Crystal  Space group  Case  Method  Remark  CQ(⁴⁵Sc) [MHz]
MgO  Fm-3m  Sc on Mg's site next to a vacancy of O, charge 0, spin 1/2, about C2v symmetry, nucleus: Sc with 5 O at 2.13 to 2.25 Å, part of the defect and with the most spin  PBEsol on HSE06 geometries  not checked against measurements  6.52